* Li3WO3F3 (space group Cm): r²SCAN enthalpy of formation -2.79 eV/atom
* Mg₇Y₂S₁₀ (space group C2/m): HSE magnetization M 0.00 μB per atom